DFT results

r2SCAN predicts that rhombohedral GaGeO₂ in R-3m has a degree of elongation of the equilibrium particle shape of 1, a flatness of the equilibrium crystal shape of 1.4, a fractional area of the dominant set of symmetry-equivalent faces on the Wulff polyhedron of 47 %, an average surface energy of the equilibrium crystal shape of 0.661 J m-2, a nanoparticle formation energy (size 5 nm) of -1.396 eV/atom and a sphericity Ψ of the equilibrium particle shape of 0.88.